Calculated properties

Cs2SiSe2S in C2/m was studied in r²SCAN+rVV10, where its energy above the ground-state hull equals 0.0 meV per atom, its E_coh equals 3.72 eV per atom and its theoretical density equals 3.80 g/cm³. intermetallic Zr2MnFe in P4/mmm was studied in DFT (r2SCAN), where its enthalpy of formation equals -0.03 eV per atom.